Computed values

formula	space group	system	method	remark	surface formation energy [J m-2]
IrZn2Ge	P63/mmc	(0001) surface, 16.4 Å film	rev-vdW-DF2	doubtful: it includes the strain energy of another functional's geometry	1.35
InPt2Np2	P4/mbm	(100) facet, 7.6 Å thick layer	r2SCAN+SOC	doubtful: it includes the strain energy of another functional's geometry	1.38
Fe2Ru2V3	R-3m	(0001) facet, 5.9 Å thick layer	r2SCAN	doubtful	2.72
Au2RhBa5	Pbam	(010) facet, 13.4 Å thick layer	MS0	doubtful: it includes the strain energy of another functional's geometry	0.21
Mg2Sc2Ag3	R-3m	(0001) surface, 14.2 Å film	r2SCAN+SOC	-	0.83
Co3RuNb2	P6_3/mmc	(10-10) facet, 4.1 Å thick layer	PBEsol	-	2.91
GaSc4C2Sb	P-6m2	(11-20) facet, 8.3 Å thick layer	HSE06	doubtful: it includes the strain energy of another functional's geometry	1.45
Co4Ni5	I4/mmm	(001) surface, 6.9 Å film	MACE-MPA-0 (machine-learned potential)	-	2.52
Al3InAs3Sb	R3m	(11-20) facet, 10.4 Å thick layer	HSE06	-	0.61
Cu2Ag3	P4/mmm	(101) facet, 11.1 Å thick layer	mBEEF	doubtful: it includes the strain energy of another functional's geometry	0.99
Cu6Pd5Fe	Immm	(001) facet, 17.2 Å thick layer	MACE-MPA-0 (machine-learned potential)	-	1.33
SnTiZr	I4/mmm	(001) facet, 7.8 Å thick layer	PBEsol+SOC	doubtful: it includes the strain energy of another functional's geometry	1.36